Within HSE, Ni2SiGe in P21 is found to have a density of states within about 0.4 eV of the Fermi level of 0.265 states/eV per atom.

Sn incorporated on the Nb sublattice (Sn(Nb)) in VNbO4 in I-4m2 (with 11.1% tin) was studied in GGA-PBEsol, where its density of states within about 0.4 eV of the Fermi level equals 0.517 states/eV per atom, its spin polarisation near the Fermi level equals 87.75 %, its net spin moment of the cell equals 15.96 μB and its largest spin moment on one atom equals 1.429 μB.

As incorporated on the Te sublattice (As(Te)) (3-fold site) in AgInZrTe3 in P-1 (1/18 substitution) was studied in GGA-PBEsol, where its substitution energy equals 0.5 eV.

Within GGA-PBEsol, Co incorporated on the Ir sublattice (Co(Ir)) in Ca3Ir4Si4 in I-42m (1/12 substitution) is found to have a density of states within about 0.4 eV of the Fermi level of 0.402 states/eV per atom.

Within HSE, Cd substituting for Y in SrYF5 in C2/c (1 in 4) is found to have a substitution energy of 11.4 eV.

Within r²SCAN+SOC, Hf incorporated on the Ta sublattice (Hf(Ta)) in TaWGe in P31m (1/9 substitution) is found to have a density of states within about 0.4 eV of the Fermi level of 0.421 states/eV per atom.

A neutral Ga vacancy (site 3 of 5) in InGa5AlSb7 in Cm (28-atom cell, from the pure elements) was studied in GGA-PBEsol (remark: doubtful), where its formation energy equals 1.9 eV.

a beta-silyl rubidium(001) slab (13.2 Å thick) was studied in HSE, where its calculated smallest direct gap equals 3.054 eV.

Within HSE, a Rb2CdSbH(010) slab in P21/m (9.4 Å thick) is found to have a surface energy of 0.3 J/m².

Lu incorporated on the Y sublattice (Lu(Y)) in y-YDS (1/8 substitution) was studied in r²SCAN, where its substitution energy equals 0.2 eV.

Within r²SCAN, a (0001) film of Pt2Au (≈14-Å-thick layer, film plane {111} in the underlying cubic frame) is found to have a density of states within about 0.2 eV of the Fermi level of 0.953 states/eV per atom.

Within HSE, Sb incorporated on the Al sublattice (Sb(Al)) in D0c Pt3Al (1/8 substitution) (remark: doubtful) is found to have a substitution energy of 1.9 eV.

a NbCoP(010) slab in Pnma (5.4 Å thick) was studied in r²SCAN, where its density of states within about 0.2 eV of the Fermi level equals 0.909 states/eV per atom.

Within r²SCAN, Sr3Ca3HfO8 in C2/m (remark: doubtful) is found to have a hole mass (harmonic mean over directions) of 1.212 m_e.

Zr2TaSeS4Te in Cm was studied in rVV10, where its volume equals 24 Å³ per atom.

Within MS-B86bl, Ta10CuPd in P-1 (remark: doubtful: it includes the strain energy of another functional's geometry) is found to have an energy of mixing from Ta5Cu and Ta5Pd in the C2/m structure of 5.033 meV/atom.

a Ca3La4(101) slab in I4/mmm (11.1 Å thick) was studied in BLYP, where its work function equals 1.4 eV.

PdSnS in P213 was studied in r²SCAN, where its volume equals 20 Å³ per atom.

Within r²SCAN, In incorporated on the Ge sublattice (In(Ge)) (site 3 of 3) in Ca5Ge3O in Fmmm (1/12 substitution) is found to have a density of states within about 0.4 eV of the Fermi level of 0.489 states/eV per atom.

Ni incorporated on the Au sublattice (Ni(Au)) (next to 11 Au, 1 Pt and 1 Sr) in SrPtAu11 in P-1 (1/22 substitution) was studied in PET-OMat-S (machine-learned potential), where its substitution energy equals 0.6 eV.

Within GGA-PBEsol, thallium nickelate in Pnma is found to have a density of states within about 0.4 eV of the Fermi level of 0.378 states/eV per atom, a spin polarisation near the Fermi level of -0.04 % and a largest spin moment on one atom of 0.050 μB.

Within HSE, InGa3P3Sb in Pm is found to have a calculated widest gap near the Fermi level of 0.561 eV and a calculated gap between filled and empty levels of 0.561 eV.

Within r²SCANh, W2AlInO8 in P-3m1 is found to have a calculated band gap of 4.2 eV.

Si substituting for Al in InGaAl2N4 in I-42m (1 in 8) was studied in SOGGA (remark: doubtful: it includes the strain energy of another functional's geometry), where its substitution energy equals 1.4 eV.